Calculated properties

CH adsorbed on the Ir(211) surface precovered with 5.5 × 10^14 O atoms/cm², A = 1.09 nm² by optB88-vdW//rev-vdW-DF2 (remark: the same calculation in rev-vdW-DF2 missed its lab check on clean surfaces) => formation energy ΔEf with respect to gaseous CH4 and H2 0.69 eV, E_ads − E_ads(clean surface), positive if weaker 0.18 eV
interstitial H near the Al2O3–InP(001) interface (In-terminated InP), 9.1 Å into the InP from interface 1, the upper cation-terminated (001) face of InP against Al2O3, bonded to 1 P at charge +1, bonded to 1 In at charge -1, Fermi level at the VBM of InP, against H2 molecules by r2SCAN meta-GGA (remark: one site in one model; not checked against measurements) => formation energy, charge state +1 0.42 eV, formation energy, charge state 0 1.67 eV
C interstitial (C_i) near the interface, nitrided SiO2 on 4H-SiC polar faces, 0.6 Å into the amorphous SiO2 from interface 2, the C face, (000-1), of 4H-SiC against nitrided SiO2, bonded to 1 C + 1 O at charge +2, bonded to 1 C + 1 O + 1 Si at charge -2, Fermi level at the VBM of 4H-SiC, against graphite by r2SCAN meta-GGA (remark: one site in one model; includes a wider rearrangement of the stack; the defect moves or rebonds away from this site; not checked against measurements) => formation energy, charge state -1 4.85 eV, formation energy, charge state -2 8.49 eV
atomic H adsorbed on Al/Co-terminated CoAl(110) precovered with 3.3 CH2CHCH2 per nm², 0.91 nm² cell by r²SCAN+rVV10//rev-vdW-DF2 (remark: the same calculation in rev-vdW-DF2 missed its lab check on clean surfaces; the slab's lower magnetic state isn't used) => formation energy with H2(g) as the reference state -0.97 eV, E_ads − E_ads(clean surface), positive if weaker -0.12 eV
Ga vacancy near the interface between Al2O3 and As-terminated In0.5Ga0.5As(001), 8.3 Å into the In0.5Ga0.5As from interface 1, the upper As-terminated (001) face of In0.5Ga0.5As against Al2O3, at a site bonded to 4 As, Fermi level at the VBM of In0.5Ga0.5As, against α-Ga by HSE06 hybrid DFT (remark: one site in one model; the defect moves or rebonds away from this site; not converged with the cell's size; a hybrid's energy for a metal is a doubtful reference; not checked against measurements) => formation energy, charge state +1 2.54 eV
substitutional Ti on an Al site near the amorphous Al2O3/amorphous InGa3Zn2O8 interface, 0.0 Å into the amorphous InGa3Zn2O8 from interface 1, at a site bonded to 5 O, Fermi level at the VBM of amorphous InGa3Zn2O8, against hcp Ti and fcc Al by HISS (remark: one site in one model; a hybrid's energy for a metal is a doubtful reference; not checked against measurements) => formation energy, charge state +1 -3.72 eV, formation energy, charge state 0 0.26 eV
interstitial C near the interface of SiO2 on Si(001) (model 2), 1.3 Å into the Si from interface 1, bonded to 3 Si at charge +1, bonded to 3 Si at charge -2, Fermi level at the VBM of Si, against graphite by HSE06 hybrid DFT (remark: one site in one model; includes a wider rearrangement of the stack; the defect moves or rebonds away from this site; not checked against measurements) => formation energy, charge state +1 2.23 eV
Cu(cod) adsorbed on Al/Cu-terminated η2-CuAl(001) (axes b < c < a), cod: 1,5-cyclooctadiene by RPBE//rev-vdW-DF2 (remark: the same calculation in rev-vdW-DF2 missed its lab check) => formation energy w.r.t. Cu(s) + CH4(g) + H2(g) 9.63 eV